Compound & Space group & Functional & Result \\
\hline
YBiO3 & Pnma & r²SCAN shifted to the HSE06 gap & long-wavelength refractive index 2.23; ε$_{inf}$ 4.97; n at 589 nm 2.31; zero-frequency electronic birefringence Δn(0) 0.070; Δn(589 nm) 0.076; V$_{d}$ 22 \\
K(UO2)2(C2O4)2(OH)·2H2O & P21/m & r²SCAN+U shifted to the HSE06 gap & long-wavelength refractive index 1.65; ε$_{inf}$ 2.71; n at 589 nm 1.67; zero-frequency electronic birefringence Δn(0) 0.093; Δn(589 nm) 0.104; V$_{d}$ 35 \\
NiSc7Cl12 & R-3 & r²SCAN shifted to the HSE06 gap & long-wavelength refractive index 2.61; ε$_{inf}$ 6.81; n at 589 nm 2.28; zero-frequency electronic birefringence Δn(0) 0.218; Δn(589 nm) 0.814; direct-transition absorption onset at α = 1 × 10⁴ cm⁻¹ 1.08 eV \\
KAuTe3 & C2/c & r²SCAN+rVV10 shifted to the HSE06 gap & long-wavelength refractive index 3.45; ε$_{inf}$ 11.9; n at 589 nm 4.14; zero-frequency electronic birefringence Δn(0) 1.531; Δn(589 nm) 1.824; direct-transition absorption onset at α = 1 × 10⁴ cm⁻¹ 1.32 eV \\
Rb2GeCl5F & I4mm & r²SCAN+rVV10 shifted to the HSE06 gap & long-wavelength refractive index 1.70; ε$_{inf}$ 2.90; n at 589 nm 1.73; zero-frequency electronic birefringence Δn(0) 0.031; Δn(589 nm) 0.033; V$_{d}$ 38 \\
triclinic RuRhLa$_{2}$O$_{8}$ & No. 2 & r²SCAN shifted to the HSE06 gap & long-wavelength refractive index 2.70; ε$_{inf}$ 7.27; n at 589 nm 3.02; zero-frequency electronic birefringence Δn(0) 0.597; Δn(589 nm) 1.198; direct-transition absorption onset at α = 1 × 10⁴ cm⁻¹ 1.30 eV \\
C14H14ClNO6 & P-1 & r²SCAN+rVV10 shifted to the HSE06 gap & long-wavelength refractive index 1.77; ε$_{inf}$ 3.14; n at 589 nm 1.83; zero-frequency electronic birefringence Δn(0) 0.427; Δn(589 nm) 0.512; V$_{d}$ 17 \\
monoclinic hydrogen hexatitanate & No. 12 & r²SCAN shifted to the HSE06 gap & long-wavelength refractive index 2.08; ε$_{inf}$ 4.32; n at 589 nm 2.15; zero-frequency electronic birefringence Δn(0) 0.091; Δn(589 nm) 0.096; V$_{d}$ 22 \\
KSn2MoF8 & P-1 & r²SCAN+U shifted to the HSE06 gap & long-wavelength refractive index 1.76; ε$_{inf}$ 3.10; n at 589 nm 1.83; zero-frequency electronic birefringence Δn(0) 0.208; Δn(589 nm) 0.290; V$_{d}$ 15 \\
Tl3Sm2TbS6 & C2/m & r²SCAN+rVV10 shifted to the HSE06 gap & long-wavelength refractive index 2.59; ε$_{inf}$ 6.72; n at 589 nm 2.78; zero-frequency electronic birefringence Δn(0) 0.054; Δn(589 nm) 0.069; direct-transition absorption onset at α = 1 × 10⁴ cm⁻¹ 3.06 eV \\
monoclinic Bi$_{2}$AgSe$_{3}$F & No. 11 & r²SCAN shifted to the HSE06 gap + SOC & long-wavelength refractive index 4.07; ε$_{inf}$ 16.6; n at 589 nm 4.27; zero-frequency electronic birefringence Δn(0) 0.873; Δn(589 nm) 0.573; direct-transition absorption onset at α = 1 × 10⁴ cm⁻¹ 0.98 eV \\
monoclinic TiUNaO$_{5}$ & No. 15 & r²SCAN+U shifted to the HSE06 gap & long-wavelength refractive index 1.89; ε$_{inf}$ 3.58; n at 589 nm 1.93; zero-frequency electronic birefringence Δn(0) 0.044; Δn(589 nm) 0.048; V$_{d}$ 29 \\